{"compound": "La2ScNi3Ge4", "space_group": "P-4m2", "method": "DFT-r2SCAN", "ε2 at 0.5 eV excluding the intraband (Drude) term": 50, "ε2 at 0.75 eV excluding the intraband (Drude) term": 23, "ε2 at 1 eV excluding the intraband (Drude) term": 20, "ε2 at 1.25 eV excluding the intraband (Drude) term": 24, "ε2 at 1.5 eV excluding the intraband (Drude) term": 21, "ε2 at 2 eV excluding the intraband (Drude) term": 14}